formula; space group; system; theory; result; experiment
monoclinic SrCdSnO4; P21/c, No. 14; -; DFT-r2SCAN; "crystallographic density Dx 6.78 g/cm^3; atomisation energy per atom 4.58 eV/atom"; -
orthorhombic YCrSe3; Pnma, No. 62; -; DFT-r2SCAN; "crystallographic density Dx 5.69 g/cm^3; energy relative to competing phases 44 meV atom⁻¹; atomisation energy per atom 4.51 eV/atom"; -
RbOsO3; P-6m2; -; DFT-r2SCAN; "crystallographic density Dx 6.44 g/cm^3; energy relative to competing phases 21 meV atom⁻¹; atomisation energy per atom 4.89 eV/atom"; -
orthorhombic Y3Pt6Al5; Immm, No. 71; -; DFT-r2SCAN; "crystallographic density Dx 10.34 g/cm^3; energy relative to competing phases 108 meV atom⁻¹; atomisation energy per atom 5.73 eV/atom; N(EF) 0.48 per eV per atom"; -
tetragonal Zr2TcH6; I4/mmm, No. 139; -; DFT-r2SCAN; "crystallographic density Dx 6.42 g/cm^3; atomisation energy per atom 3.93 eV/atom; N(EF) 0.233 per eV per atom"; -
La2Te2S; Ibam; -; DFT-PBE; "crystallographic density Dx 5.55 g/cm^3; energy relative to competing phases 65 meV atom⁻¹; atomisation energy per atom 5.04 eV/atom"; -
rhombohedral CdFe2OCl6; R-3, No. 148; -; r2SCAN+U; "crystallographic density Dx 2.63 g/cm^3; energy relative to competing phases 63 meV atom⁻¹"; -
InTiBr3; C2/m; -; r2SCAN+U+rVV10; "crystallographic density Dx 4.47 g/cm^3; energy relative to competing phases 45 meV atom⁻¹"; -
monoclinic TiTaH; P2, No. 3; -; DFT-r2SCAN; "crystallographic density Dx 10.10 g/cm^3; energy relative to competing phases 96 meV atom⁻¹; atomisation energy per atom 5.18 eV/atom; N(EF) 0.72 per eV per atom"; -
monoclinic AlTaP2N6; C2/c, No. 15; -; DFT-r2SCAN; "crystallographic density Dx 6.02 g/cm^3; energy relative to competing phases 34 meV atom⁻¹; atomisation energy per atom 5.60 eV/atom"; -
orthorhombic CdSeO3; Pnma, No. 62; -; DFT-PBE; "crystallographic density Dx 5.56 g/cm^3; energy relative to competing phases 13 meV atom⁻¹; atomisation energy per atom 3.53 eV/atom"; -
tetragonal ThScPt2In; P42/mnm, No. 136; no spin; DFT-r2SCAN; "crystallographic density Dx 11.98 g/cm^3; atomisation energy per atom 5.89 eV/atom; N(EF) 0.628 per eV per atom"; -
orthorhombic CsAgCl2; -; -; r2SCAN+rVV10; "crystallographic density Dx 4.47 g/cm^3; energy relative to competing phases -10 meV atom⁻¹; atomisation energy per atom 3.16 eV/atom"; -
bixbyite-type Pr2O3; -; -; DFT-r2SCAN; "crystallographic density Dx 6.16 g/cm^3; energy relative to competing phases -447 meV atom⁻¹"; density = 6.32 g/cm³ (cubic, theoretical density)
PaU2Se3S3; P-62m; -; DFT-r2SCAN; "crystallographic density Dx 8.63 g/cm^3; energy relative to competing phases -22 meV atom⁻¹; atomisation energy per atom 5.53 eV/atom; N(EF) 0.66 per eV per atom"; -
cubic Mn4Rh3Te4; P-43m, No. 215; -; r2SCAN+rVV10; "crystallographic density Dx 7.79 g/cm^3; energy relative to competing phases 51 meV atom⁻¹; atomisation energy per atom 4.19 eV/atom; N(EF) 0.37 per eV per atom"; -
ScFe4As2; P42/mnm; -; DFT-r2SCAN; "crystallographic density Dx 6.85 g/cm^3; energy relative to competing phases 110 meV atom⁻¹; atomisation energy per atom 4.44 eV/atom; N(EF) 0.45 per eV per atom"; -
rhombohedral Ni2FeSbO6; R3, No. 146; -; r2SCAN+U; "crystallographic density Dx 6.20 g/cm^3; energy relative to competing phases 21 meV atom⁻¹"; -
tetragonal CsFe2Zn2As3; P4mm, No. 99; -; DFT-r2SCAN; "crystallographic density Dx 5.62 g/cm^3; energy relative to competing phases 40 meV atom⁻¹; atomisation energy per atom 3.00 eV/atom"; -
tetragonal KCuC2; P42/mmc, No. 131; -; DFT-r2SCAN; "crystallographic density Dx 2.34 g/cm^3; energy relative to competing phases 261 meV atom⁻¹; atomisation energy per atom 4.76 eV/atom"; -
HgH2; Cmc21; -; rev-vdW-DF2; "crystallographic density Dx 6.49 g/cm^3; energy relative to competing phases 364 meV atom⁻¹"; -
Pt2CuZn; R-3m; no spin; DFT-r2SCAN; "crystallographic density Dx 15.72 g/cm^3; atomisation energy per atom 4.58 eV/atom; N(EF) 0.17 per eV per atom"; -
tetragonal CeRh2Ge2; I4/mmm, No. 139; -; DFT-r2SCAN; "crystallographic density Dx 8.96 g/cm^3; energy relative to competing phases -51 meV atom⁻¹; atomisation energy per atom 5.46 eV/atom; N(EF) 0.78 per eV per atom"; -
hexagonal Hf2Fe3P; P63/mmc, No. 194; -; DFT-r2SCAN; "crystallographic density Dx 11.13 g/cm^3; energy relative to competing phases 85 meV atom⁻¹; atomisation energy per atom 5.54 eV/atom; N(EF) 0.36 per eV per atom"; -